We ran transition-state theory on ωB97M-V//r²SCAN+rVV10 (no better than guessing on published processes) on the initial uptake of tricarbonyl(trimethylenemethane)ruthenium with no inhibitor on WO3 (amorphous, OH: 4.1 nm⁻², W native oxide model) vs SiO2 (amorphous, OH: 4.1 nm⁻²) (precursor supplied at 10 Pa) (remark: r2SCAN+rVV10 missed its lab check on sticking probabilities; first steps on ideal surfaces, not a film's selectivity; one patch of a glass that a learned potential made; the limits are for a further step that takes 1 s or no time; the reference surface relaxed to a lower form; the slab has a lower form; this approach missed its lab check on selectivity) and found that its lower limit of log10 of the uptake rate on oxidised W over that on SiO2 at 250 °C is 0.4, its lower limit of log10 of the uptake rate on oxidised W over that on SiO2 at 350 °C is -2.4, its upper estimate of the log10 relative uptake rate, surface-oxidized W versus SiO2, at 250 °C is 1.5 and its upper estimate of the log10 relative uptake rate, surface-oxidized W versus SiO2, at 350 °C is 3.4.